Q: What does PBE give for a slab model of the (0001) surface of O$_{2}$Si (film thickness ~7 Å)?
A: The electron affinity is 4.89 eV.